r²SCAN+rVV10 run on La4N2Cl (space group No. 166) finished: IP of the freestanding monolayer = 3.35 eV, vacuum potential step across an isolated monolayer = 0.00 eV, calculated E_g(monolayer) − E_g(bulk) = 0.00 eV, total magnetic moment per area of an isolated single layer = 9.7 μB per nm², E_exfol = 85.5 meV/Å²